We ran r2SCAN on Sb substituting for Si (Sb_Si) in sinoite (Si2N2O) (net spin 1 μB at charge -2 and 0 μB at charge -3, in a metastable form at charge -2) (remark: one charge is never the lowest (negative U); the same atoms are lower as another defect; such barriers missed their lab check, and real ones can be far lower) and found that its electron capture barrier Eb (classical, CCD, initial charge state q = -2) is 0.01 eV, its Marcus barrier for electron capture in charge state -2 is 0.01 eV and its non-radiative hole-capture barrier by Marcus theory, starting from charge state -3 is 2.32 eV. We ran DD-r²SCAN on the Mg-O pair (Mg_C–O_C) in C (space group Fd-3m) (in its lowest form at each charge) and found that its minimum eigenvalue of the elastic dipole tensor P(q = -2), electron chemical potential at the VBM (positive for a defect that expands the host) is 18.1 eV, its elastic dipole tensor, middle principal component, q = -2, EF at VBM, positive if the defect expands the lattice is 29.5 eV and its maximum eigenvalue of the elastic dipole tensor Pij for q = -2 and EF = E_VBM (positive = expansive) is 61.7 eV. When the reaction Ru(C2H5)Cp(CO)2* → Ru(C2H4)Cp(CO)2* + H* on Ru(10-15) precovered with 11.8 H per nm² (1.69 nm² cell) is calculated with harmonic transition-state theory on RPBE//rev-vdW-DF2 (remark: the barrier may be too high, as the path starts above the reactants' lowest state; may be too fast, as any rise to the separated fragments isn't counted), the base-10 logarithm of the reaction probability per incident gas molecule at 300 °C, if not blocked by the layer is -25.2. When (Al, H)-codoped Pbcn HfO2 with 3.12% of the cations replaced by Al and 1.56% of the anions by H (stress-free, one quasi-random Hf31AlO63H cell) is calculated with r²SCAN+rVV10 (remark: not checked against measurements), the energy referenced to the polar Pca21 structure is 61.4 meV per formula unit.